Calculated properties

| Formula | Symmetry | Case | Theory | Remark | Result |
|---|---|---|---|---|---|
| InGaZnO4 (amorphous, low density, 5.53 g/cm³) | - | O atom (neighbours Ga at 1.81 Å (which has 5 O), Zn at 1.92 Å (4 O), Zn at 1.93 Å (4 O); 3.36 Å from the defect) at an O vacancy (charge 0; the missing O was bonded to 2 In and 1 Ga; nearest metals Ga at 1.2 Å, In at 1.8 Å, In at 2.6 Å, Ga at 3.3 Å and Zn at 3.6 Å), spectrum broadened by 1 eV, photon energies calibrated using the experimental ZnO peak | r2SCAN with a full core hole | such values missed their lab check; a learned potential made the glass | onset energy of the oxygen K-edge NEXAFS spectrum at the 0.25 Mb level 532.77 eV; intensity-weighted mean energy of the O K-edge absorption (528–548 eV) 538.65 eV; O K-edge XANES peak energy (peak 1 of 2) 535.1 eV; O K-edge NEXAFS peak energy (2nd peak out of 2) 537.6 eV |
| one adsorbed Mg atom on an Mo(100) substrate | - | - | transition-state theory on PBEsol | the same calculation in r2SCAN+rVV10 missed its lab check on barriers | jump rate per path along the easiest diffusion direction at 25 °C 4700 s⁻¹; jump rate per path along the easiest diffusion direction at 100 °C 310000 s⁻¹; jump rate per path along the easiest diffusion direction at 250 °C 3.8e+07 s⁻¹; jump rate per path along the easiest diffusion direction at 400 °C 5.4e+08 s⁻¹ |
| H2 adsorption on GaN(0001) covered by OH on 0.75 and H2O on 0.25 of the top Ga atoms | - | 0.95 intact molecules per nm² | HSE06-D3//r2SCAN+rVV10 | not checked against measurements; the slab has an unscreened polarization field; the surface is metastable, as it has a lower form | E_ads (negative for stable adsorption) -0.09 eV |
| SiH3–H bond-breaking step SiH4* → SiH3* + H* on Si-terminated TaSi2(10-12) with 7.9 CH3 nm⁻² preadsorbed | - | slab cell with a surface area of 1.53 nm² | harmonic transition-state theory on optB88-vdW//rev-vdW-DF2 | the same calculation in rev-vdW-DF2 missed its lab check on clean surfaces' barriers; the surface itself rearranges; the layer rearranges into a higher form than its reference, and a lower one may exist; it may split as it lands; the layer has a lower arrangement that the search missed | log10 of the forward rate constant in s⁻¹ at 200 °C 11.0; log10 of the forward rate constant in s⁻¹ at 300 °C 11.4; log10 of the forward rate constant in s⁻¹ at 400 °C 11.6 |
| α-cristobalite SiO2(101) at a hydroxyl coverage of 4.9 nm⁻² (one OH per silanol Si) | - | reaction O-InMe(dmp)* + NH3 → O-In(NH2)(dmp)* + CH4 (co-reactant's ligand exchange; following O-H* + InMe2(dmp) → O-InMe(dmp)* + CH4; the grafted In is bonded to one O of the surface; dmp = 3-dimethylaminopropyl), A_cell = 1.63 nm² | transition-state theory on r2SCAN+rVV10 | this method missed its lab check on barriers; a higher saddle may lie on the way | lg(k/s⁻¹) for passage over the barrier from the adsorbed state at 300 °C 1.9; lg(k/s⁻¹) for passage over the barrier from the adsorbed state at 400 °C 3.4 |
| a regular Si-O bond near the interface of HfSiO4 on Si(001) | - | 0.1 Å into the Si from interface 1, the upper (001) face of Si against HfSiO4, total charge 0, reaction: Si-O + H2 → Si-H + H-O | r2SCAN | one path at one site in one model; not checked against measurements | formation energy of the initial state from the neutral site and gas-phase H2 0.21 eV; ΔETS vs. neutral site + H2(g) 2.35 eV; final-state energy on the reaction path, measured from the unreacted neutral site and isolated H2 1.33 eV |
| bulk ZnF2 | P42/mnm | etch reaction ZnF2(s) + 2 PEt3(g) → ZnF2(PEt3)2(g) | ωB97M-V//r2SCAN+rVV10 | only r2SCAN+rVV10 has a lab check's verdict | overall ΔE per removed atom 0.57 eV |
| the reaction ZrF4* + AlI3* → AlFI3* + ZrF3* on Al-terminated D023-ZrAl3(110) | - | - | RPBE//rev-vdW-DF2 | close to its periodic image, so may depend on the cell's size; further bonds break past the saddle | ΔE‡ from the separately adsorbed reactants 1.31 eV |
| reaction Ni(CH2CHCH2)(Cp)* → Ni(CH2CHCH2)* + (Cp)* on Si-terminated NiSi2(111) precovered with 2.6 N(CH3)2 per nm² | - | slab cell with a surface area of 1.15 nm² | harmonic transition-state theory on RPBE//rev-vdW-DF2 | may be too fast, as any rise to the separated fragments isn't counted | decadic logarithm of the reactive sticking coefficient at 300 °C in the absence of blocking by the layer -17.1 |
| boron nitride | - | N recoil, hexagonal BN structure, atom with 3 B neighbours, 192 atoms at 0 K, lattice from r2SCAN+rVV10, recoil direction [-0.1 -0.52 0.62 1] (77° from a bond), passing 1.2 Å from the B atom 3.0 Å along the path, one run with a 24.8 eV recoil | r2SCAN | not checked against measurements | trajectory's peak potential energy above that of the defect-free crystal 19.85 eV |
| 4H-silicon carbide | P6_3mc | aluminum-beryllium pair (AlSi–BeSi), 4H polytype, charge -1, spin 1, on the hexagonal site of Si and the hexagonal site of Si, about C1 symmetry, nucleus: Si with 4 C at 1.86 to 1.90 Å, 1.86 Å from the atom with the most spin | PBEsol on HSE06 geometries | the ground state is unsure | integrated spin magnetization in the atom's Voronoi volume 0.010 electrons |
| adsorbed Al(C2H5)2Cl on θ-CuAl2(101) with mixed Al/Cu termination | - | - | rev-vdW-DF2 | this method missed its lab check on binding energies | adsorption free energy in the harmonic approximation at 200 °C and 10 Pa -0.14 eV; adsorption free energy in the harmonic approximation at 300 °C and 10 Pa 0.12 eV; adsorption free energy in the harmonic approximation at 400 °C and 10 Pa 0.38 eV |
| amorphous HfO2 on amorphous In2O3 | - | O atom (bonded to 2 Hf at 2.02 to 2.06 Å and 1 In at 2.04 Å; 3.1 Å from the defect's centre; 1.2 Å into the amorphous HfO2 from the interface) at interstitial H (charge +1; 1.0 Å into the amorphous In2O3 from the interface) in a stack | HSE06 ΔSCF | atoms' shifts narrowly missed their lab check; one small model of the interface | O 1s binding energy shift with respect to the same atom without the defect 0.42 eV |
| germanium | - | manganese substitutional (MnGe), at the measured lattice, charge -1, spin 2, about Cs symmetry, nucleus: Ge with 4 Ge at 2.43 to 2.46 Å, 4.02 Å from the atom with the most spin, mean of 2 alike | r2SCAN on HSE06 geometries | - | integrated spin magnetization in the atom's Voronoi volume 0.013 electrons |
| 2×1 Si(001) surface (clean except at the reaction site) | - | band of the C-H stretch of CH bonded to three Si (one mode per cell) at the reacting site before the step Cl* + H* → HCl(g) (at neighbouring atoms of two dimers in one row (Si-Cl and C-H)), 2.4 nm² per periodic cell | PBEsol | - | harmonic vibrational frequency 2945 cm^-1 |
| GaF3(01-12) at its fivefold site | - | reaction Ga(en)* + 3 F* → Ga vacancy + GaF3(en)(g) (en = ethylenediamine) at a top Ga atom (originally bonded to 5 F), 2.01 nm² cell | ωB97M-V//r2SCAN+rVV10 | not checked against measurements | energy change on desorption of the etch product 5.91 eV |
| W | Pm-3n | B trapped at a vacancy, the lowest of the inequivalent W sites, B next to 8 W, including the vacancy's formation, B taken from B2H6 with release of H2 | r2SCAN | not checked against measurements | solution energy E_sol excluding zero-point energy 2.63 eV; solution energy E_sol including zero-point energy 2.25 eV |
| a single Au adatom at a close-packed step of Al(100) | - | - | r2SCAN+rVV10 | this method missed its lab check on metal adatoms | adatom binding energy at the foot of the step, relative to the free atom (negative if bound) -4.468 eV |
| HZO | P2_1 | platinum dopant on a hafnium site (PtHf), chemically ordered alloy, elemental reservoirs (Δμi = 0 for all species) | rev-vdW-DF2 with HSE06 band edges | not checked against measurements | formation energy (EF = Eg/2) 10.28 eV; defect charge state q (EF at midgap) -1 e |
| H adsorbed on clean GaAs(110), coverage 11.8 nm⁻² | - | removal of one surface atom as AsH3(g), 1.35 nm² slab cell | HSE06//r2SCAN+rVV10 | not checked against measurements; a rebuilt layer, which a real surface needn't reach; an upper bound | lowest-energy removal cost among the sites examined, any ligands taken off the surface 1.31 eV |
| wurtzite AlN | P63mc | Li on Al's site next to a vacancy of N, charge -2, spin 1/2, about Cs symmetry, nucleus: Li with 3 N at 1.98 to 2.02 Å, part of the defect, 3.14 Å from the atom with the most spin | HSE06 | - | smallest-magnitude principal value of the ⁷Li hyperfine tensor 0.39 MHz; ⁷Li principal hyperfine coupling constant of intermediate magnitude -0.98 MHz; largest-magnitude principal value of the ⁷Li hyperfine tensor -2.03 MHz |
| hexagonal germanium dioxide | - | phosphorus-vacancy pair (PGe–VGe), defect charge of -1 | r2SCAN | such values missed their lab check | initial-state ΔBE(Ge 2p) vs. defect-free crystal (single atom at r = 3.2 Å from defect center) -0.23 eV; initial-state ΔBE(O 1s) vs. defect-free crystal (single atom at r = 3.4 Å from defect center) -0.64 eV; initial-state ΔBE(Ge 2p) vs. defect-free crystal (single atom at r = 3.5 Å from defect center) -0.82 eV; initial-state ΔBE(O 1s) vs. defect-free crystal (single atom at r = 3.6 Å from defect center) -0.54 eV; initial-state ΔBE(O 1s) vs. defect-free crystal (single atom at r = 3.8 Å from defect center) -0.20 eV; initial-state ΔBE(O 1s) vs. defect-free crystal (single atom at r = 3.9 Å from defect center) -0.46 eV |
| F-terminated amorphous Al2O3 (7.2 F nm⁻²) | - | surface Al atom (bonded to F and 3 O, and to C of the adsorbate; 1.4 Å below the adsorbate-free surface's top heavy atom) beside intact adsorbed GaEt3, 0.90 nm⁻² coverage | HSE06 ΔSCF on r2SCAN+rVV10 geometries | its lab check passed, but had no case like this; one small patch, and a learned potential made the glass; the surface is metastable, as it has a lower form; its calibration, in a metal, may not carry over; a bond of the surface opens | EB(Al 2p3/2) (adsorbate-free surface E_vac = 0, calibrated to one experimental line) 81.69 eV |
| one Cl atom on free-standing graphene with one O_4V_2 centre (a divacancy whose 4 rim atoms are O) | - | - | HSE06-D3(BJ) on r2SCAN+rVV10 geometries | barely checked against measurements | E(host) + E(free atom) − E(host + atom) at the lowest-energy site 1.55 eV; E(adsorbed) − E(sheet) − ½E(Cl2), deepest site -0.23 eV; energy of the most stable site referenced to the pristine-sheet adatom -0.87 eV |